First-principles data

GGA-PBEsol predicts that Ir substituting for W at a ⟨100⟩ edge dislocation in cubic W (space group Im-3m, no. 229) (Burgers vector ⟨100⟩, line along ⟨011⟩, glide plane (011), one defect per 8.9 Å of line) has a bulk value of the shortest Ir bond length of 2.76 angstrom and a Löwdin atomic charge on Ir (bulk) of 0.30 e. r²SCAN predicts that Ir_i in amorphous Na2Si2O5 (charge +3, mean over cells' lowest sites) (remark: this method missed its lab check; a learned potential made the glass) has a distance between Ir and the closest atom of 1.91 angstrom.